First-principles data

Bismuth at the titanium position in anatase (titania) (charge 0, spin 1/2, about D2d symmetry, nucleus: O with 3 Ti at 1.88 to 2.04 Å, 4.35 Å from the atom with the most spin, mean of 4 alike) was studied in DFT-HSE06 (remark: this charge is never the stable one), where its principal ¹⁷O hyperfine value (smallest in size) equals -2.92 MHz, its principal ¹⁷O hyperfine value (middle in size) equals -2.97 MHz, its principal ¹⁷O hyperfine value (largest in size) equals -9.82 MHz and its core-polarization part of the isotropic ¹⁷O hyperfine coupling equals 1.72 MHz.